{"formula": "the gas-phase reaction Rh(acac)3 + NH3 → Rh(NH2)(acac)2 + Hacac", "case": "acac: acetylacetonato", "xc": "transition-state theory on r²SCAN-D4//PBE0-D3(BJ)", "remark": "not checked against measurements; the saddle lies below the separated products; a lower saddle may have been missed; the barrier from the reactants' complex may be much higher", "log10(k_obs/s⁻¹) under pseudo-first-order conditions, 100 Pa co-reactant, 200 °C": -9.7, "log10(k_obs/s⁻¹) under pseudo-first-order conditions, 100 Pa co-reactant, 300 °C": -7.4, "log10(k_obs/s⁻¹) under pseudo-first-order conditions, 100 Pa co-reactant, 400 °C": -5.8}
{"formula": "the gas-phase reaction HfMe4 + NH3 → HfMe3(NH2) + CH4", "xc": "transition-state theory on ωB97M(2)//PBE0-D3(BJ)", "remark": "not checked against measurements; the barrier from the reactants' complex may be much higher", "log10(k_obs/s⁻¹) under pseudo-first-order conditions, 100 Pa co-reactant, 200 °C": -1.0, "log10(k_obs/s⁻¹) under pseudo-first-order conditions, 100 Pa co-reactant, 300 °C": -0.2, "log10(k_obs/s⁻¹) under pseudo-first-order conditions, 100 Pa co-reactant, 400 °C": 0.3}
{"formula": "the gas-phase reaction SiHMe(OEt)2 + NH3 → SiHMe(NH2)(OEt) + EtOH", "xc": "transition-state theory on ωB97M-V//PBE0-D3(BJ)", "remark": "not checked against measurements; the barrier from the reactants' complex may be much higher", "log10(k_obs/s⁻¹) under pseudo-first-order conditions, 100 Pa co-reactant, 200 °C": -11.1, "log10(k_obs/s⁻¹) under pseudo-first-order conditions, 100 Pa co-reactant, 300 °C": -8.9, "log10(k_obs/s⁻¹) under pseudo-first-order conditions, 100 Pa co-reactant, 400 °C": -7.3}
{"formula": "the gas-phase reaction RhCp(chd) + NH3 → Rh(NH2)(chd) + CpH", "case": "chd: 1,3-cyclohexadiene", "xc": "transition-state theory on r²SCAN-D4//ωB97M-V", "remark": "not checked against measurements; the saddle lies below the separated products; the barrier from the reactants' complex may be much higher", "log10(k_obs/s⁻¹) under pseudo-first-order conditions, 100 Pa co-reactant, 200 °C": -12.8, "log10(k_obs/s⁻¹) under pseudo-first-order conditions, 100 Pa co-reactant, 300 °C": -10.2, "log10(k_obs/s⁻¹) under pseudo-first-order conditions, 100 Pa co-reactant, 400 °C": -8.3}
{"formula": "gas-phase reaction MoOBr4 + SiH4 → Mo(O)HBr3 + SiH3Br", "xc": "transition-state theory on r²SCAN-D4//PBE0-D3(BJ)", "remark": "not checked against measurements", "log10(k_obs/s⁻¹) under pseudo-first-order conditions, 100 Pa co-reactant, 200 °C": -6.9, "log10(k_obs/s⁻¹) under pseudo-first-order conditions, 100 Pa co-reactant, 300 °C": -5.2, "log10(k_obs/s⁻¹) under pseudo-first-order conditions, 100 Pa co-reactant, 400 °C": -4.0}
{"formula": "gas-phase reaction Bi(OMe)3 + NH3 → Bi(NH2)(OMe)2 + MeOH", "xc": "transition-state theory on ωB97M(2)//PBE0-D3(BJ)", "remark": "not checked against measurements; the barrier from the reactants' complex may be much higher", "log10(k_obs/s⁻¹) under pseudo-first-order conditions, 100 Pa co-reactant, 200 °C": -2.0, "log10(k_obs/s⁻¹) under pseudo-first-order conditions, 100 Pa co-reactant, 300 °C": -1.2, "log10(k_obs/s⁻¹) under pseudo-first-order conditions, 100 Pa co-reactant, 400 °C": -0.7}
{"formula": "the gas-phase reaction Ta(NEt2)5 + HF → TaF(NEt2)4 + HNEt2", "xc": "transition-state theory on r²SCAN-D4//PBE0-D3(BJ)", "remark": "not checked against measurements; the barrier from the reactants' complex may be much higher", "log10(k_obs/s⁻¹) under pseudo-first-order conditions, 100 Pa co-reactant, 200 °C": 2.6, "log10(k_obs/s⁻¹) under pseudo-first-order conditions, 100 Pa co-reactant, 300 °C": 2.6, "log10(k_obs/s⁻¹) under pseudo-first-order conditions, 100 Pa co-reactant, 400 °C": 2.5}
{"formula": "gas-phase reaction WF4 + SiH4 → WHF3 + SiH3F", "xc": "transition-state theory on ωB97M(2)//PBE0-D3(BJ)", "remark": "not checked against measurements; the products need a change of spin; oxidative addition wasn't searched", "log10(k_obs/s⁻¹) under pseudo-first-order conditions, 100 Pa co-reactant, 200 °C": -3.9, "log10(k_obs/s⁻¹) under pseudo-first-order conditions, 100 Pa co-reactant, 300 °C": -2.7, "log10(k_obs/s⁻¹) under pseudo-first-order conditions, 100 Pa co-reactant, 400 °C": -1.9}
{"formula": "gas-phase reaction RuCpEt(CO)2 + HF → RuEtF(CO)2 + CpH", "xc": "transition-state theory on CCSD(T)//PBE0-D3(BJ)", "remark": "not checked against measurements; the saddle lies below the separated products; the barrier from the reactants' complex may be much higher", "log10(k_obs/s⁻¹) under pseudo-first-order conditions, 100 Pa co-reactant, 200 °C": -10.9, "log10(k_obs/s⁻¹) under pseudo-first-order conditions, 100 Pa co-reactant, 300 °C": -8.6, "log10(k_obs/s⁻¹) under pseudo-first-order conditions, 100 Pa co-reactant, 400 °C": -6.9}
{"formula": "gas-phase reaction SnCp2 + H2O → SnCp(OH) + CpH", "xc": "transition-state theory on ωB97M-V//PBE0-D3(BJ)", "remark": "not checked against measurements; the barrier from the reactants' complex may be much higher", "log10(k_obs/s⁻¹) under pseudo-first-order conditions, 100 Pa co-reactant, 200 °C": -2.5, "log10(k_obs/s⁻¹) under pseudo-first-order conditions, 100 Pa co-reactant, 300 °C": -1.5, "log10(k_obs/s⁻¹) under pseudo-first-order conditions, 100 Pa co-reactant, 400 °C": -0.9}
{"formula": "gas-phase reaction Ge(NEt2)4 + HF → GeF(NEt2)3 + HNEt2", "xc": "transition-state theory on ωB97M-V//PBE0-D3(BJ)", "remark": "not checked against measurements; the reactants first form a complex; the barrier from the reactants' complex may be much higher", "log10(k_obs/s⁻¹) under pseudo-first-order conditions, 100 Pa co-reactant, 200 °C": 1.7, "log10(k_obs/s⁻¹) under pseudo-first-order conditions, 100 Pa co-reactant, 300 °C": 1.7, "log10(k_obs/s⁻¹) under pseudo-first-order conditions, 100 Pa co-reactant, 400 °C": 1.7}
{"formula": "gas-phase reaction SiMe3(NC4H8) + HF → SiMe2F(NC4H8) + CH4", "case": "NC4H8: pyrrolidino", "xc": "transition-state theory on CCSD(T)//PBE0-D3(BJ)", "remark": "not checked against measurements; the barrier from the reactants' complex may be much higher", "log10(k_obs/s⁻¹) under pseudo-first-order conditions, 100 Pa co-reactant, 200 °C": -13.5, "log10(k_obs/s⁻¹) under pseudo-first-order conditions, 100 Pa co-reactant, 300 °C": -10.8, "log10(k_obs/s⁻¹) under pseudo-first-order conditions, 100 Pa co-reactant, 400 °C": -8.9}
{"formula": "gas-phase reaction BH3 + NH3 → BH2(NH2) + H2", "xc": "transition-state theory on r²SCAN-D4//PBE0-D3(BJ)", "remark": "not checked against measurements; the barrier from the reactants' complex may be much higher", "log10(k_obs/s⁻¹) under pseudo-first-order conditions, 100 Pa co-reactant, 200 °C": 2.0, "log10(k_obs/s⁻¹) under pseudo-first-order conditions, 100 Pa co-reactant, 300 °C": 2.2, "log10(k_obs/s⁻¹) under pseudo-first-order conditions, 100 Pa co-reactant, 400 °C": 2.3}
{"formula": "the gas-phase reaction SiCl4 + H2O → SiCl3(OH) + HCl", "xc": "transition-state theory on PBE0-D3(BJ)", "remark": "not checked against measurements; the barrier from the reactants' complex may be much higher", "log10(k_obs/s⁻¹) under pseudo-first-order conditions, 100 Pa co-reactant, 200 °C": -6.1, "log10(k_obs/s⁻¹) under pseudo-first-order conditions, 100 Pa co-reactant, 300 °C": -4.4, "log10(k_obs/s⁻¹) under pseudo-first-order conditions, 100 Pa co-reactant, 400 °C": -3.3}
{"formula": "gas-phase reaction Ge(OMe)4 + NH3 → Ge(NH2)(OMe)3 + MeOH", "xc": "transition-state theory on CCSD(T)//PBE0-D3(BJ)", "remark": "not checked against measurements; the barrier from the reactants' complex may be much higher", "log10(k_obs/s⁻¹) under pseudo-first-order conditions, 100 Pa co-reactant, 200 °C": -6.6, "log10(k_obs/s⁻¹) under pseudo-first-order conditions, 100 Pa co-reactant, 300 °C": -5.0, "log10(k_obs/s⁻¹) under pseudo-first-order conditions, 100 Pa co-reactant, 400 °C": -3.9}
{"formula": "gas-phase reaction TaMe5 + H2O → TaMe4(OH) + CH4", "xc": "transition-state theory on ωB97M(2)//PBE0-D3(BJ)", "remark": "not checked against measurements; the barrier from the reactants' complex may be much higher", "log10(k_obs/s⁻¹) under pseudo-first-order conditions, 100 Pa co-reactant, 200 °C": 1.0, "log10(k_obs/s⁻¹) under pseudo-first-order conditions, 100 Pa co-reactant, 300 °C": 1.2, "log10(k_obs/s⁻¹) under pseudo-first-order conditions, 100 Pa co-reactant, 400 °C": 1.4}